{"compound": "pristine (110) facet of Ta", "system": "ordered monolayer of the alcohol C10H5F17O (R-OH → RO* + ½ H2, R = 1H,1H,2H,2H-perfluorodecyl), areal density 2.61 nm⁻², 1-molecule supercell", "method": "BEEF-vdW on rev-vdW-DF2 geometries", "remark": "this kind of calculation missed its lab check; such changes were mostly too negative", "overlayer-induced change in work function ΔW [eV]": -0.76}
{"compound": "pristine (111) facet of Ag", "system": "ordered monolayer of the sulfonic acid C12H26O3S (R-SO3H → RSO3* + ½ H2, R = dodecyl), areal density 4.63 nm⁻², 1-molecule supercell", "method": "rev-vdW-DF2", "remark": "this kind of calculation missed its lab check; such changes were mostly too negative", "overlayer-induced change in work function ΔW [eV]": -1.12}
{"compound": "bare Cu(100)", "system": "ordered monolayer of the carboxylic acid C8H8O2 (R-COOH → RCOO* + ½ H2, R = benzyl), 5.26 molecules per nm², 2 per cell", "method": "BEEF-vdW on rev-vdW-DF2 geometries", "remark": "this kind of calculation missed its lab check; such changes were mostly too negative", "overlayer-induced change in work function ΔW [eV]": -0.44}
{"compound": "bare CoSi2(111), ending in a Si-Co-Si trilayer", "system": "ordered monolayer of the phosphonic acid C12H27O3P (R-PO(OH)2 → RPO3H* + ½ H2, R = dodecyl), areal density 4.1 nm⁻², 2-molecule supercell", "method": "optB88-vdW on rev-vdW-DF2 geometries", "remark": "this kind of calculation missed its lab check; such changes were mostly too negative; noisy by about 0.05 eV; a proton has passed between the heads, so the equation gives their average form; includes a rearrangement of the surface", "overlayer-induced change in work function ΔW [eV]": -3.07}
{"compound": "unmodified ZrO₂(1̄11) in the monoclinic phase", "system": "ordered monolayer of the phosphonic acid C7H9O3P (R-PO(OH)2 → RPO3H* + H*, R = benzyl, H* on a surface anion), areal density 4.51 nm⁻², 2-molecule supercell", "method": "BEEF-vdW on rev-vdW-DF2 geometries", "remark": "this kind of calculation missed its lab check; such changes were mostly too negative; a proton has passed between the heads, so the equation gives their average form", "work function change upon coating (vacuum level shift, no band bending) [eV]": -0.73}
{"compound": "bare Ru(0001)", "system": "ordered monolayer of the carboxylic acid C19H38O2 (R-COOH → RCOO* + ½ H2, R = octadecyl), 3.97 molecules per nm², 1 per cell", "method": "r2SCAN+rVV10 on rev-vdW-DF2 geometries", "remark": "this kind of calculation missed its lab check; such changes were mostly too negative", "overlayer-induced change in work function ΔW [eV]": -1.73}
{"compound": "pristine (111) facet of Al", "system": "ordered monolayer of the phosphonic acid C2H7O3P (R-PO(OH)2 → RPO3H* + ½ H2, R = ethyl), areal density 3.63 nm⁻², 1-molecule supercell", "method": "r2SCAN+rVV10 on rev-vdW-DF2 geometries", "remark": "this kind of calculation missed its lab check; such changes were mostly too negative; a thicker slab binds a little more weakly", "overlayer-induced change in work function ΔW [eV]": -1.77}
{"compound": "bare tetragonal SrTiO3(001), SrO-ended", "system": "ordered monolayer of the amine C10H6F17N (R-NH2 → RNH2*, R = 1H,1H,2H,2H-perfluorodecyl), areal density 2.2 nm⁻², 2-molecule supercell", "method": "r2SCAN+rVV10 on rev-vdW-DF2 geometries", "remark": "this kind of calculation missed its lab check; such changes were mostly too negative", "work function change upon coating (vacuum level shift, no band bending) [eV]": -0.20}
{"compound": "bare rutile SnO2(110)", "system": "ordered monolayer of the alcohol C4H10O (R-OH → RO* + H*, R = butyl, H* on a surface anion), 4.66 molecules per nm², 2 per cell", "method": "rev-vdW-DF2", "remark": "this kind of calculation missed its lab check; sensitive to the slab's thickness; such changes were mostly too negative; protons moved, so the layer isn't quite the equation's product", "work function change upon coating (vacuum level shift, no band bending) [eV]": -2.18}
{"compound": "Si(111), with one OH on each top Si atom", "system": "ordered monolayer of the aminosilane C8H21NSi (O-H* + R-SiMe2(NMe2) → O-SiMe2R* + HNMe2, R = butyl), areal density 2.23 nm⁻², 2-molecule supercell", "method": "rev-vdW-DF2", "remark": "this kind of calculation missed its lab check; such changes were mostly too negative", "work function change upon coating (vacuum level shift, no band bending) [eV]": -0.15}
{"compound": "bare Ni(111)", "system": "ordered monolayer of the thiol C11H22S (R-SH → RS* + ½ H2, R = undec-10-enyl), 5.5 molecules per nm², 2 per cell", "method": "optB88-vdW on rev-vdW-DF2 geometries", "remark": "this kind of calculation missed its lab check; such changes were mostly too negative; noisy by about 0.05 eV", "overlayer-induced change in work function ΔW [eV]": -1.42}
{"compound": "pristine (0001) facet of Ti", "system": "ordered monolayer of the amine C18H39N (R-NH2 → RNH2*, R = octadecyl), areal density 5.39 nm⁻², 2-molecule supercell", "method": "optB88-vdW on rev-vdW-DF2 geometries", "remark": "this kind of calculation missed its lab check; r2SCAN+rVV10's magnetism here may be an artefact; such changes were mostly too negative; noisy by about 0.05 eV; without spin, though the layer may be magnetic; its size may be too small, as electrons may leak into the layer", "overlayer-induced change in work function ΔW [eV]": -2.89}
{"compound": "bare β-Ga₂O₃(010)", "system": "ordered monolayer of the phosphonic acid C8H19O3P (R-PO(OH)2 → RPO3H* + H*, R = octyl, H* on a surface anion), areal density 1.46 nm⁻², 1-molecule supercell", "method": "BEEF-vdW on rev-vdW-DF2 geometries", "remark": "this kind of calculation missed its lab check; such changes were mostly too negative; protons moved, so the layer isn't quite the equation's product", "work function change upon coating (vacuum level shift, no band bending) [eV]": -0.61}
{"compound": "bare MgO(100)", "system": "ordered monolayer of the sulfonic acid C8H18O3S (R-SO3H → RSO3* + H*, R = octyl, H* on a surface anion), 3.79 molecules per nm², 1 per cell", "method": "r2SCAN+rVV10 on rev-vdW-DF2 geometries", "remark": "this kind of calculation missed its lab check; such changes were mostly too negative", "work function change upon coating (vacuum level shift, no band bending) [eV]": 0.93}
{"compound": "bare wurtzite ZnO(10-10)", "system": "ordered monolayer of the carboxylic acid C5H10O2 (R-COOH → RCOO* + H*, R = butyl, H* on a surface anion), 2.98 molecules per nm², 1 per cell", "method": "BEEF-vdW on rev-vdW-DF2 geometries", "remark": "this kind of calculation missed its lab check; such changes were mostly too negative", "work function change upon coating (vacuum level shift, no band bending) [eV]": -0.73}
{"compound": "pristine (111) facet of Pt", "system": "ordered monolayer of the carboxylic acid C13H10O2 (R-COOH → RCOO* + ½ H2, R = biphenyl-4-yl), areal density 5 nm⁻², 2-molecule supercell", "method": "optB88-vdW on rev-vdW-DF2 geometries", "remark": "this kind of calculation missed its lab check; such changes were mostly too negative; noisy by about 0.05 eV", "overlayer-induced change in work function ΔW [eV]": -2.38}
{"compound": "α-Al₂O₃ (surface orientation (11̄02), no adsorbates)", "system": "ordered monolayer of the thiol C10H5F17S (R-SH → RS* + H*, R = 1H,1H,2H,2H-perfluorodecyl, H* on a surface anion), areal density 2.05 nm⁻², 1-molecule supercell", "method": "rev-vdW-DF2", "remark": "this kind of calculation missed its lab check; such changes were mostly too negative", "work function change upon coating (vacuum level shift, no band bending) [eV]": 0.01}
{"compound": "clean (101) facet of anatase-phase TiO₂", "system": "ordered monolayer of the phosphonic acid C12H24F3O3P (R-PO(OH)2 → RPO3H* + H*, R = 12,12,12-trifluorododecyl, H* on a surface anion), areal density 3.88 nm⁻², 3-molecule supercell", "method": "rev-vdW-DF2", "remark": "this kind of calculation missed its lab check; such changes were mostly too negative; protons moved, so the layer isn't quite the equation's product", "work function change upon coating (vacuum level shift, no band bending) [eV]": -0.43}
{"compound": "bare TiN(100) surface", "system": "ordered monolayer of C6H6O (R-OH → RO* + ½ H2, R = phenyl), areal density 3.74 nm⁻², 1-molecule supercell", "method": "optB88-vdW on rev-vdW-DF2 geometries", "remark": "this kind of calculation missed its lab check; such changes were mostly too negative; noisy by about 0.05 eV", "overlayer-induced change in work function ΔW [eV]": 0.89}
{"compound": "adsorbate-free hexagonal-phase La₂O₃(0001)", "system": "ordered monolayer of the sulfonic acid C10H5F17O3S (R-SO3H → RSO3* + H*, R = 1H,1H,2H,2H-perfluorodecyl, H* on a surface anion), areal density 2.99 nm⁻², 2-molecule supercell", "method": "BEEF-vdW on rev-vdW-DF2 geometries", "remark": "this kind of calculation missed its lab check; such changes were mostly too negative; includes a rearrangement of the surface", "work function change upon coating (vacuum level shift, no band bending) [eV]": -0.34}
{"compound": "H–Ge(100)-2×1 (two H per dimer, one on each Ge)", "system": "ordered monolayer of the alkene C13H26O (Ge-H* + R-CH=CH2 → Ge-CH2CH2R*, R = 11-hydroxyundecyl), areal density 3.13 nm⁻², 1-molecule supercell", "method": "optB88-vdW on rev-vdW-DF2 geometries", "remark": "this kind of calculation missed its lab check; such changes were mostly too negative", "work function change upon coating (vacuum level shift, no band bending) [eV]": -0.25}
{"compound": "pristine (111) facet of Rh", "system": "ordered monolayer of the thiol C12H10S (R-SH → RS* + ½ H2, R = biphenyl-4-yl), areal density 3.22 nm⁻², 1-molecule supercell", "method": "r2SCAN+rVV10 on rev-vdW-DF2 geometries", "remark": "this kind of calculation missed its lab check; such changes were mostly too negative", "overlayer-induced change in work function ΔW [eV]": -1.49}
{"compound": "bare θ-TaN(0001), ending in Ta", "system": "ordered monolayer of the thiol C4H10S (R-SH → RS* + ½ H2, R = butyl), areal density 5.38 nm⁻², 2-molecule supercell", "method": "optB88-vdW on rev-vdW-DF2 geometries", "remark": "this kind of calculation missed its lab check; such changes were mostly too negative; noisy by about 0.05 eV", "overlayer-induced change in work function ΔW [eV]": -2.57}
{"compound": "bare NiAl(110) surface", "system": "ordered monolayer of the phosphonic acid C10H6F17O3P (R-PO(OH)2 → RPO3H* + ½ H2, R = 1H,1H,2H,2H-perfluorodecyl), areal density 3.46 nm⁻², 2-molecule supercell", "method": "r2SCAN+rVV10 on rev-vdW-DF2 geometries", "remark": "this kind of calculation missed its lab check; such changes were mostly too negative", "overlayer-induced change in work function ΔW [eV]": -0.52}
{"compound": "pristine (111) facet of Ir", "system": "ordered monolayer of the alkyne C8H6 (R-C≡CH → RCC* + ½ H2, R = phenyl), areal density 5.24 nm⁻², 2-molecule supercell", "method": "BEEF-vdW on rev-vdW-DF2 geometries", "remark": "this kind of calculation missed its lab check; such changes were mostly too negative", "overlayer-induced change in work function ΔW [eV]": -2.40}
{"compound": "pristine (0001) facet of Re", "system": "ordered monolayer of the thiol C18H38S (R-SH → RS* + ½ H2, R = octadecyl), areal density 4.36 nm⁻², 2-molecule supercell", "method": "rev-vdW-DF2", "remark": "this kind of calculation missed its lab check; such changes were mostly too negative", "overlayer-induced change in work function ΔW [eV]": -1.83}
{"compound": "bare RuAl(110)", "system": "ordered monolayer of the carboxylic acid C13H26O2 (R-COOH → RCOO* + ½ H2, R = dodecyl), 3.19 molecules per nm², 2 per cell", "method": "rev-vdW-DF2", "remark": "this kind of calculation missed its lab check; r2SCAN+rVV10's magnetism here may be an artefact; such changes were mostly too negative", "overlayer-induced change in work function ΔW [eV]": -1.08}
{"compound": "bare GaN(101̄0) surface", "system": "ordered monolayer of the sulfonic acid C12H26O3S (R-SO3H → RSO3* + H*, R = dodecyl, H* on a surface anion), areal density 4.06 nm⁻², 2-molecule supercell", "method": "rev-vdW-DF2", "remark": "this kind of calculation missed its lab check; such changes were mostly too negative", "work function change upon coating (vacuum level shift, no band bending) [eV]": -0.10}
{"compound": "pristine (111) facet of Au", "system": "ordered monolayer of the alcohol C18H38O (R-OH → RO* + ½ H2, R = octadecyl), areal density 3.92 nm⁻², 2-molecule supercell", "method": "BEEF-vdW on rev-vdW-DF2 geometries", "remark": "this kind of calculation missed its lab check; such changes were mostly too negative; without the herringbone reconstruction", "overlayer-induced change in work function ΔW [eV]": -0.61}
{"compound": "pristine (110) facet of W", "system": "ordered monolayer of the phosphonic acid C11H26NO3P (R-PO(OH)2 → RPO3H* + ½ H2, R = 11-aminoundecyl), areal density 4.04 nm⁻², 2-molecule supercell", "method": "r2SCAN+rVV10 on rev-vdW-DF2 geometries", "remark": "this kind of calculation missed its lab check; such changes were mostly too negative", "overlayer-induced change in work function ΔW [eV]": -3.92}
{"compound": "bare AlN(101̄0) surface", "system": "ordered monolayer of the alcohol C12H26O (R-OH → RO* + H*, R = dodecyl, H* on a surface anion), areal density 2.59 nm⁻², 2-molecule supercell", "method": "rev-vdW-DF2", "remark": "this kind of calculation missed its lab check; such changes were mostly too negative", "work function change upon coating (vacuum level shift, no band bending) [eV]": -0.27}
{"compound": "pristine (110) facet of Mo", "system": "ordered monolayer of the sulfonic acid C6H6O3S (R-SO3H → RSO3* + ½ H2, R = phenyl), areal density 3.58 nm⁻², 1-molecule supercell", "method": "optB88-vdW on rev-vdW-DF2 geometries", "remark": "this kind of calculation missed its lab check; such changes were mostly too negative; noisy by about 0.05 eV", "overlayer-induced change in work function ΔW [eV]": -2.72}